First-principles data

PBEsol ΔSCF on r2SCAN geometries predicts that O-site F (FO) in monoclinic ZrO2 (charge +1, on the O site with 3 Zr at 2.05 to 2.16 Å, atom: Zr with 6 O at 2.05 to 2.24 Å and 1 F at 2.20 Å, 2.2 Å from the defect) (remark: such values missed their lab check, which had only other elements) has a Zr 3d XPS chemical shift relative to the defect-free host of 0.46 eV.

HSE06 ΔSCF on r2SCAN geometries gives an O interstitial next to an O interstitial (O_i–O_i) in ordered Hf0.5Zr0.5O2 [Pc] (polar orthorhombic phase, Hf and Zr in alternate (001) planes, charge +2, on the O site with 2 Hf at 2.04 to 2.13 Å and 1 Zr at 2.17 Å and the O site with 2 Zr at 2.04 to 2.16 Å and 1 Hf at 2.13 Å, atom: Zr with 8 O at 2.08 to 2.39 Å, 2.4 Å from the defect) (remark: such values missed their lab check, which had only other elements) a Zr 3d XPS chemical shift relative to the defect-free host of 0.48 eV.

r2SCAN ΔSCF on HSE06 geometries gives a Zr atom (bonded to 6 O at 1.99 to 2.58 Å; 5.7 Å into the amorphous Hf0.5Zr0.5O2 from the interface) in a stack of a-Hf0.5Zr0.5O2-coated a-SiO2 (remark: atoms' shifts narrowly missed their lab check; one small model of the interface) a Zr 3d core-electron binding energy shift (ΔCEBE), with the a-Hf0.5Zr0.5O2 interior average set to zero of -0.05 eV.

HSE06 ΔSCF predicts that a Zr atom (bonded to 7 O at 2.03 to 2.36 Å; 3.0 Å into the amorphous Hf0.5Zr0.5O2 from the SiO2/Hf0.5Zr0.5O2 interface nearest the channel's lower face) in a stack of (001) silicon with Hf0.5Zr0.5O2 over an interlayer of SiO2 (remark: atoms' shifts narrowly missed their lab check; one small model of the interface; a final state kept from drawing electrons into an empty level) has a Zr 3d core-electron binding energy shift (ΔCEBE), with the a-Hf0.5Zr0.5O2 interior average set to zero of 0.28 eV.

r2SCAN ΔSCF gives a H interstitial next to Si-site Zr (H_i–Zr_Si) in quartz (SiO2) [P3221] (charge +1, atom: Zr with 4 O at 1.91 to 2.13 Å, part of the defect) (remark: such values missed their lab check, which had only other elements) a ΔE_B(Zr 3d) relative to Zr_Si (q = 0) of 1.59 eV, a Zr 3d initial-state CLS vs. Zr_Si (q = 0) of 1.65 eV and a Zr 3d XPS shift due to final-state effects (referenced to zirconium substituting for silicon in the 0 charge state) of -0.06 eV.

PBEsol ΔSCF on r2SCAN geometries predicts that a vacancy on the In sublattice next to In-site Zr (VIn–ZrIn) in cubic In2O3 (charge -2, on the In site with 6 O at 2.18 Å and the In site with 6 O at 2.13 to 2.23 Å, atom: Zr with 6 O at 1.98 to 2.26 Å, part of the defect) (remark: such values missed their lab check, which had only other elements) has a ΔE_B(Zr 3d) relative to Zr_In (q = +1) of -1.28 eV.

PBEsol ΔSCF on r2SCAN geometries gives an oxygen divacancy (VO–VO) in zircon (ZrSiO4) (charge 0, atom: Zr with 6 O at 2.12 to 2.32 Å, 2.2 Å from the defect) (remark: such values missed their lab check, which had only other elements) a Zr 3d XPS chemical shift relative to the defect-free host of -1.35 eV.